hybrid DFT (HSE06) predicts that an amorphous Al₂O₃ layer between (001)-oriented TiN electrodes with an added O coverage of 5.2 nm⁻² (remark: one small model of the interface) has a Bader charge transfer to the electrode per interface area, in electrons gained of -5.31 per nm².
LAK predicts that a stack of orthorhombic Hf0.5Zr0.5O2 between W(001) electrodes with 6.0 more O per nm² (remark: one small model of the interface) has a Bader charge transfer to the electrode per interface area, in electrons gained of -7.61 per nm².